1. hafnium oxide (Pbcn, orthorhombic): derived from first-order quasi-harmonic phonons in HSE06 (with r2SCAN's k-mesh correction) mismatch between 5 × 10⁻⁶/K and the mean linear thermal expansion from 300 to 1000 K by HSE06 1.2 10⁻⁶/K
2. Sc₂TiO₅ (Cmcm, orthorhombic), carriers: holes: PBEsol, with the gap widened to HSE06's electronic permittivity with the gap widened to HSE06's 4.1, static permittivity with the gap widened to HSE06's 22.7
3. Cu₂BeO₂ (I4₁/acd, tetragonal): r2SCAN density 4.60 g/cm³, energy above competing phases 166 meV/atom
4. Ca₂OCl₂ (Ibam, orthorhombic): r2SCAN density 2.60 g/cm³, energy above competing phases 39 meV/atom, cohesive energy 4.83 eV/atom